AlGa2P3Ge3S3 (P31m) | HSE06+D3(BJ) | heat of formation -0.46 eV atom⁻¹